Crystal, Symmetry, Method, Average electron effective mass [m₀]
C5H13KN2O9P2, P-1, r²SCAN+rVV10, 3.00
NbSr2N3, C2/c, DFT (r2SCAN), 0.54
C16H17N3O4, P-1, r²SCAN+rVV10, 8.40
C4H7LiO2, P21/c, r²SCAN+rVV10, 3.40
Cs4Rb2BiAs, P-6m2, r²SCAN+rVV10, 0.18
monoclinic potassium hexachlorotellurate(IV), -, r²SCAN+rVV10, 1.00
ZrSb(PO4)3, R3c, DFT (r2SCAN), 0.52
FeCdNa2Cl6, P1, r²SCAN+U, 2.30
I2BrCl, Cmc21, r²SCAN+rVV10, 1.20
Ca4GeSi, R-3m, DFT (r2SCAN), 0.49
NiAg2K2Cl6, C2/m, r²SCAN+U+rVV10, 9.60
La2PH2I, P-3m1, DFT (r2SCAN), 0.53